DFT results

| Formula | Functional | Remark | Result |
|---|---|---|---|
| crystalline W3AlC4/a-HfO2 stack, with 4.5 interfacial O atoms per nm² | DFT (r2SCAN) | a learned potential made the glass; this method failed its lab check | effective work function of the metal on the dielectric 4.185 eV |
| W3In/a-SiO2 stack | DFT (r2SCAN) | a learned potential made the glass | effective work function of the metal on the dielectric 4.104 eV; work function of the metal surface exposed by separating the interface 4.280 eV; rigid work of separation 0.264 J/m2 |
| largely disordered BePd/a-ZrO2 stack, with 4.5 interfacial O atoms per nm² | DFT (r2SCAN) | a learned potential made the glass; this method failed its lab check | effective work function of the metal on the dielectric 3.985 eV |
| crystalline NbTiN2/a-Al2O3 stack, with 4.5 interfacial O atoms per nm² | DFT (r2SCAN) | a learned potential made the glass; this method failed its lab check | effective work function of the metal on the dielectric 5.085 eV |